Q: What does r²SCAN+rVV10 give for tetragonal TaTe4 (P4/ncc, #130)?
A: The second-order elastic constant C11 is 85.5 GPa, the second-order elastic constant C12 is 29.2 GPa, the second-order elastic constant C13 is 11.6 GPa, the second-order elastic constant C33 is 110 GPa, the second-order elastic constant C44 is 15.0 GPa and the second-order elastic constant C66 is 38.3 GPa.

Task: estimate the r²SCAN+rVV10 result for trigonal Pt2BiTe3 (P-3m1, #164).
Answer: N(EF) 0.40 per eV per atom

Task: estimate the r²SCAN+rVV10 result for Cs3Rb2TlCl6 (C2/m).
Answer: formation energy per atom -2.1 eV/atom

Q: What does DFT-HSE06 give for C7H14O2Cl2 (P1)?
A: The computed smallest direct band-gap energy Eg,dir is 6.64 eV and the computed band gap with SOC is 6.57 eV.

Task: estimate the r²SCAN+rVV10 result for double perovskite AgCs2AsBr6.
Answer: electron band mass 0.27 m₀

Task: estimate the DFT-r2SCAN result for monoclinic Co2Mg3La4 (P2/m, #10).
Answer: principal EFG component Vzz at the Co site 3.91 ×10²¹ V/m², electric field gradient asymmetry η at the cobalt nucleus 0.11, magnitude of the Co quadrupole coupling constant 39.7 MHz and frequency of the uppermost Co NQR line 8.49 MHz

Task: estimate the r²SCAN+rVV10 result for tetragonal ZrP2S8 (P-4n2, #118).
Answer: shortest P–S bond length 1.99 Å, shortest S–S bond length 2.06 Å and shortest Zr–S bond length 2.60 Å

Task: estimate the DFT-r2SCAN result for triclinic ZnAgF5 (P-1, #2).
Answer: electron band mass 3.20 m₀

Q: What does DFT-HSE06 give for Rb2Cd3O4 (C2/c)?
A: The computed band gap Eg is 2.1 eV.

Task: estimate the r²SCAN+U result for monoclinic V2Cu2O7 (C2/c, #15).
Answer: net magnetic moment μ 0.0 μ_B/atom

Task: estimate the DFT-HSE06 result for CaAg4F7 (P-1).
Answer: largest sphere-integrated Ag moment magnitude 0.31 μB and largest sphere-integrated F moment magnitude 0.11 μB

Q: What does DFT-HSE06 give for monoclinic PtAgTeO6 (C2/c, #15)?
A: The largest sphere-integrated Ag moment magnitude is 0.53 μB.